Calculated properties

r²SCAN on r²SCAN+rVV10 geometries run on a free-standing (10-10) film of 6 cation layers cut from wurtzite (P63mc) AlN, 3×2 cell, bare, doped with 1 Sc for Al per 92 Å² cell, dopants in the outermost cation layer (remark: the same calculation in r2SCAN+rVV10 missed its lab check) finished: dopant segregation energy referenced to the mid-film site, negative when segregation is favored = -1.144 eV per Sc
r²SCAN+rVV10 run on a free-standing (-111) film of 6 cation layers cut from monoclinic (P21/c) HfO2, bare, doped with 2 Sc for Hf and 1 O vacancy per 44 Å² cell, dopants in the second cation layer (remark: this method missed its lab check; includes a move of the O vacancy to the surface) finished: dopant segregation energy referenced to the mid-film site, negative when segregation is favored = -0.387 eV per Sc